Cd2MgZnS2Se2 (space group Pm) by HSE06 hybrid DFT (remark: doubtful: it includes the strain energy of another functional's geometry) → excess enthalpy over a mechanical mixture of Pm CdZnSSe and Pm CdMgSSe -10.37 meV per atom